Relaxed structures from a DFT study of the reaction O-AlMe2* + H2O → O-AlMe(OH)* + CH4 (co-reactant's ligand exchange; following O-H* + AlMe3 → O-AlMe2* + CH4; the grafted Al is bonded to one O and one OH of the surface) on amorphous Ta2O5 with 4.7 OH per nm²

They can include metastable forms, forms that only their symmetry keeps from distorting, and reference structures, such as a clean host or a free molecule. Many lattices were held, and may come from another functional. Learned potentials proposed many of the starting structures, and made any amorphous part.

A slab (1 Al, 1 C, 15 H, 67 O and 24 Ta atoms), relaxed in r2SCAN+rVV10 with the first 49 atoms held:
108
Lattice="11.1278 0 0 -0.443 11.4116 0 0 0 27.5" pbc="T T F"
H 3.724 9.519 6
H 2.882 7.387 6.176
O 2.842 9.295 6.318
O 2.924 6.495 6.567
H 0.595 9.244 6.573
H 1.854 0.684 7.546
O 0.745 9.534 7.479
H 6.773 5.905 7.679
O 9.882 7.999 7.74
O 7.698 6.181 7.752
O 4.599 10.291 7.785
O 2.536 0.328 8.125
O 4.84 5.154 8.054
Ta 2.679 9.712 8.248
Ta 3.183 6.081 8.387
O 7.596 0.341 8.471
O 9.711 10.951 8.577
H 5.228 4.593 8.747
O 1.61 5.16 8.701
O 10.525 2.332 8.774
O 10.202 5.142 8.752
Ta 9.133 6.652 8.841
O 3.209 7.957 8.753
Ta 5.841 0.005 9.033
O 1.934 2.64 8.963
Ta 10.502 9.309 9.037
O 4.866 1.625 9.154
Ta 9.224 1.087 9.33
Ta 0.371 3.85 9.551
O 7.918 2.576 9.663
O 1.227 9.525 9.707
Ta 3.028 1.444 9.814
O 8.508 8.423 9.819
O 3.427 10.754 9.916
O -0.254 7.551 10.129
O 3.652 5.793 10.381
O 8.093 5.995 10.474
O 5.946 4.169 10.618
O 5.814 10.594 10.649
Ta 7.89 4.029 10.814
O 9.86 3.814 10.904
O 9.649 0.663 11.041
O 5.704 8.032 10.97
O 10.435 9.963 11.014
O 1.763 1.004 11.234
O 3.557 2.826 11.165
O 1.224 3.877 11.188
Ta 7.494 7.897 11.373
O 2.809 8.551 11.393
Ta 0.819 8.462 11.523
Ta 4.334 4.612 11.555
Ta 4.388 9.508 11.635
Ta 0.228 0.005 12.224
O 1.221 6.732 12.331
O 7.708 9.414 12.464
O 3.764 11.208 12.515
O -0.043 2.035 12.559
O 8.018 3.512 12.589
Ta 1.96 2.703 12.717
O 10.236 8.102 12.718
O 1 9.995 12.72
O 5.386 5.498 12.901
Ta 10.046 3.604 12.969
O 2.926 4.583 12.952
O 9.98 5.444 12.988
O 7.705 6.832 13.006
O 4.81 8.985 13.351
O 3.558 2.271 13.694
O 9.693 11.118 13.696
O 1.611 0.868 13.766
O 0.802 3.922 13.852
Ta 1.72 5.865 13.914
Ta 3.46 0.343 14.092
Ta 9.655 7.034 14.087
O 3.058 7.12 14.193
Ta 8.18 10.17 14.163
O 6.69 11.318 14.249
Ta 6.493 5.956 14.348
O 9.401 3.181 14.748
O 0.177 6.671 14.894
O 8.654 8.498 14.966
O 2.876 10.044 15.012
O 8.354 5.692 15.151
Ta 3.965 8.494 15.21
O 6.308 4.319 15.316
O 5.641 7.238 15.297
O 4.804 0.778 15.468
O 2.328 5.213 15.841
Ta 8.061 3.782 15.905
Ta 6.515 0.359 16.082
H 1.846 4.418 16.103
O 5.408 9.691 16.124
O 7.979 10.762 16.178
O 7.358 2.052 16.267
H 6.084 9.104 16.487
O 3.261 7.752 16.742
H 8.391 10.337 16.935
Al 2.806 6.144 17.378
O 8.705 4.25 17.603
H 5.285 5.545 17.669
H 9.433 4.831 17.855
O 6.316 0.153 17.971
C 4.368 5.326 18.231
O 1.287 6.067 18.219
H 4.298 4.235 18.304
H 5.434 10.855 18.446
H 1.288 6.105 19.176
H 4.526 5.697 19.251

A slab (1 Al, 1 C, 15 H, 67 O and 24 Ta atoms), relaxed in r2SCAN+rVV10 with the first 49 atoms held:
108
Lattice="11.1278 0 0 -0.443 11.4116 0 0 0 27.5" pbc="T T F"
H 3.724 9.519 6
H 2.882 7.387 6.176
O 2.842 9.295 6.318
O 2.924 6.495 6.567
H 0.595 9.244 6.573
H 1.854 0.684 7.546
O 0.745 9.534 7.479
H 6.773 5.905 7.679
O 9.882 7.999 7.74
O 7.698 6.181 7.752
O 4.599 10.291 7.785
O 2.536 0.328 8.125
O 4.84 5.154 8.054
Ta 2.679 9.712 8.248
Ta 3.183 6.081 8.387
O 7.596 0.341 8.471
O 9.711 10.951 8.577
H 5.228 4.593 8.747
O 1.61 5.16 8.701
O 10.525 2.332 8.774
O 10.202 5.142 8.752
Ta 9.133 6.652 8.841
O 3.209 7.957 8.753
Ta 5.841 0.005 9.033
O 1.934 2.64 8.963
Ta 10.502 9.309 9.037
O 4.866 1.625 9.154
Ta 9.224 1.087 9.33
Ta 0.371 3.85 9.551
O 7.918 2.576 9.663
O 1.227 9.525 9.707
Ta 3.028 1.444 9.814
O 8.508 8.423 9.819
O 3.427 10.754 9.916
O -0.254 7.551 10.129
O 3.652 5.793 10.381
O 8.093 5.995 10.474
O 5.946 4.169 10.618
O 5.814 10.594 10.649
Ta 7.89 4.029 10.814
O 9.86 3.814 10.904
O 9.649 0.663 11.041
O 5.704 8.032 10.97
O 10.435 9.963 11.014
O 1.763 1.004 11.234
O 3.557 2.826 11.165
O 1.224 3.877 11.188
Ta 7.494 7.897 11.373
O 2.809 8.551 11.393
Ta 0.82 8.462 11.519
Ta 4.334 4.61 11.554
Ta 4.387 9.511 11.637
Ta 0.23 0.002 12.225
O 1.209 6.723 12.311
O 7.705 9.412 12.469
O 3.768 11.219 12.516
O -0.044 2.031 12.561
O 8.017 3.509 12.588
Ta 1.956 2.703 12.716
O 10.22 8.097 12.7
O 0.993 9.987 12.726
O 2.923 4.592 12.949
O 5.389 5.474 12.915
Ta 10.043 3.598 12.971
O 9.981 5.438 12.989
O 7.694 6.83 13.01
O 4.806 8.993 13.352
O 3.55 2.289 13.711
O 9.693 11.119 13.697
O 1.619 0.866 13.76
O 0.802 3.92 13.847
Ta 1.716 5.869 13.898
Ta 3.473 0.355 14.097
Ta 9.645 7.033 14.073
O 3.023 7.161 14.169
Ta 8.182 10.17 14.166
O 6.699 11.323 14.255
Ta 6.486 5.951 14.363
O 9.399 3.184 14.75
O 0.174 6.691 14.889
O 8.663 8.496 14.97
O 2.878 10.062 15.016
O 8.355 5.695 15.151
Ta 3.953 8.499 15.214
O 5.622 7.237 15.296
O 6.313 4.332 15.365
O 4.818 0.792 15.473
O 2.37 5.239 15.811
Ta 8.078 3.79 15.926
H 2.202 4.309 16.004
Ta 6.527 0.364 16.09
O 5.403 9.693 16.12
O 7.983 10.753 16.182
O 7.374 2.055 16.275
H 6.083 9.105 16.475
O 3.216 7.762 16.729
H 8.395 10.328 16.94
H 0.25 6.924 17.107
Al 2.434 6.28 17.375
O 8.744 4.264 17.607
O 0.765 6.505 17.802
H 9.487 4.815 17.888
O 6.333 0.141 17.973
H 4.52 5.089 18.259
H 5.469 10.836 18.454
C 3.537 5.341 18.673
H 3.079 4.403 19.008
H 3.714 5.937 19.574

A slab (1 Al, 1 C, 15 H, 67 O and 24 Ta atoms), relaxed in r2SCAN+rVV10 with the first 49 atoms held:
108
Lattice="11.1278 0 0 -0.443 11.4116 0 0 0 27.5" pbc="T T F"
H 3.724 9.519 6
H 2.882 7.387 6.176
O 2.842 9.295 6.318
O 2.924 6.495 6.567
H 0.595 9.244 6.573
H 1.854 0.684 7.546
O 0.745 9.534 7.479
H 6.773 5.905 7.679
O 9.882 7.999 7.74
O 7.698 6.181 7.752
O 4.599 10.292 7.785
O 2.536 0.328 8.125
O 4.84 5.154 8.054
Ta 2.679 9.712 8.248
Ta 3.183 6.081 8.387
O 7.596 0.341 8.471
O 9.711 10.951 8.577
H 5.228 4.592 8.747
O 1.61 5.16 8.701
O 10.525 2.332 8.774
O 10.202 5.142 8.752
Ta 9.133 6.652 8.841
O 3.209 7.957 8.753
Ta 5.841 0.005 9.033
O 1.934 2.64 8.963
Ta 10.502 9.309 9.037
O 4.866 1.625 9.154
Ta 9.224 1.087 9.33
Ta 0.372 3.85 9.551
O 7.918 2.576 9.663
O 1.227 9.526 9.707
Ta 3.028 1.444 9.814
O 8.508 8.423 9.819
O 3.427 10.754 9.916
O -0.254 7.551 10.128
O 3.652 5.792 10.381
O 8.093 5.994 10.474
O 5.946 4.169 10.618
O 5.814 10.594 10.649
Ta 7.89 4.029 10.814
O 9.86 3.814 10.904
O 9.649 0.663 11.041
O 5.704 8.032 10.97
O 10.435 9.963 11.014
O 1.763 1.004 11.234
O 3.557 2.826 11.165
O 1.224 3.877 11.188
Ta 7.494 7.897 11.373
O 2.809 8.551 11.393
Ta 0.825 8.459 11.522
Ta 4.336 4.612 11.553
Ta 4.387 9.518 11.631
Ta 0.232 0.003 12.222
O 1.214 6.705 12.302
O 7.724 9.41 12.466
O 3.763 11.229 12.507
O -0.051 2.03 12.558
O 8.009 3.511 12.586
Ta 1.949 2.703 12.718
O 10.265 8.101 12.745
O 1.008 9.996 12.713
O 5.394 5.506 12.89
Ta 10.041 3.599 12.974
O 2.937 4.59 12.965
O 9.962 5.444 12.991
O 7.717 6.839 13.011
O 4.823 9.018 13.346
O 3.539 2.295 13.732
O 9.708 11.111 13.703
O 1.616 0.87 13.753
O 0.791 3.93 13.819
Ta 1.719 5.872 13.897
Ta 3.469 0.356 14.091
Ta 9.666 7.022 14.098
O 3.001 7.214 14.136
Ta 8.196 10.162 14.167
O 6.716 11.32 14.248
Ta 6.496 5.962 14.342
O 9.391 3.189 14.748
O 0.195 6.633 14.916
O 8.669 8.487 14.974
O 2.868 10.073 15.023
O 8.348 5.7 15.169
Ta 3.949 8.508 15.192
O 6.301 4.308 15.286
O 5.615 7.239 15.264
O 4.828 0.785 15.456
H 3.041 4.432 15.767
O 2.461 5.206 15.777
Ta 8.042 3.781 15.906
Ta 6.529 0.348 16.081
O 5.411 9.695 16.11
O 7.992 10.748 16.181
O 7.368 2.044 16.274
H 6.067 9.096 16.49
O 3.276 7.755 16.73
H 8.394 10.312 16.938
Al 2.706 6.174 17.344
O 8.654 4.252 17.616
H 0.237 6.765 17.613
H 9.265 4.942 17.899
O 6.332 0.133 17.971
O 4.041 5.322 18.032
C 0.972 6.264 18.255
H 5.447 10.828 18.432
H 0.607 5.249 18.461
H 4.05 4.991 18.927
H 0.994 6.799 19.21

A slab (1 Al, 1 C, 15 H, 67 O and 24 Ta atoms), relaxed in r2SCAN+rVV10 with the first 49 atoms held:
108
Lattice="11.1278 0 0 -0.443 11.4116 0 0 0 27.5" pbc="T T F"
H 3.724 9.519 6
H 2.882 7.387 6.176
O 2.842 9.295 6.318
O 2.924 6.495 6.567
H 0.595 9.244 6.573
H 1.854 0.684 7.546
O 0.745 9.534 7.479
H 6.773 5.905 7.679
O 9.882 7.999 7.74
O 7.698 6.181 7.752
O 4.599 10.292 7.785
O 2.536 0.328 8.125
O 4.84 5.154 8.054
Ta 2.679 9.712 8.248
Ta 3.183 6.081 8.387
O 7.596 0.341 8.471
O 9.711 10.951 8.577
H 5.228 4.592 8.747
O 1.61 5.16 8.701
O 10.525 2.332 8.774
O 10.202 5.142 8.752
Ta 9.133 6.652 8.841
O 3.209 7.957 8.753
Ta 5.841 0.005 9.033
O 1.934 2.64 8.963
Ta 10.502 9.309 9.037
O 4.866 1.625 9.154
Ta 9.224 1.087 9.33
Ta 0.372 3.85 9.551
O 7.918 2.576 9.663
O 1.227 9.526 9.707
Ta 3.028 1.444 9.814
O 8.508 8.423 9.819
O 3.427 10.754 9.916
O -0.254 7.551 10.128
O 3.652 5.792 10.381
O 8.093 5.994 10.474
O 5.946 4.169 10.618
O 5.814 10.594 10.649
Ta 7.89 4.029 10.814
O 9.86 3.814 10.904
O 9.649 0.663 11.041
O 5.704 8.032 10.97
O 10.435 9.963 11.014
O 1.763 1.004 11.234
O 3.557 2.826 11.165
O 1.224 3.877 11.188
Ta 7.494 7.897 11.373
O 2.809 8.551 11.393
Ta 0.82 8.461 11.528
Ta 4.332 4.613 11.552
Ta 4.388 9.508 11.632
Ta 0.222 0.011 12.22
O 1.231 6.738 12.357
O 7.719 9.41 12.46
O 3.749 11.198 12.51
O -0.052 2.042 12.555
O 8.013 3.515 12.595
Ta 1.954 2.705 12.717
O 10.25 8.104 12.736
O 1.006 10.003 12.713
O 5.378 5.546 12.867
Ta 10.036 3.603 12.992
O 2.936 4.574 12.964
O 9.973 5.444 12.993
O 7.72 6.835 12.999
O 4.815 8.988 13.351
O 3.549 2.246 13.687
O 9.691 11.122 13.694
O 1.585 0.869 13.767
O 0.803 3.926 13.853
Ta 1.729 5.855 13.933
Ta 3.427 0.322 14.082
Ta 9.664 7.028 14.097
O 3.082 7.097 14.211
Ta 8.185 10.162 14.163
O 6.673 11.282 14.226
Ta 6.491 5.977 14.315
O 9.416 3.207 14.781
O 0.181 6.656 14.906
O 8.658 8.493 14.969
O 2.852 10.021 15.012
O 6.278 4.298 15.222
O 8.325 5.7 15.153
Ta 3.97 8.495 15.204
O 5.662 7.255 15.283
O 4.77 0.748 15.459
Ta 7.996 3.793 15.874
O 2.324 5.222 15.875
Ta 6.491 0.343 16.047
O 5.401 9.69 16.135
O 7.31 2.041 16.158
H 1.694 4.578 16.228
O 7.973 10.765 16.165
H 6.076 9.102 16.498
O 3.342 7.739 16.763
H 8.387 10.349 16.926
Al 3.025 6.092 17.369
O 8.501 4.189 17.634
H 5.585 5.801 17.594
H 4.79 4.227 17.745
O 6.336 0.191 17.953
C 4.709 5.288 18.01
H 7.956 4.369 18.407
O 1.641 5.932 18.386
H 5.453 10.898 18.435
H 4.784 5.353 19.103
H 1.707 5.882 19.338
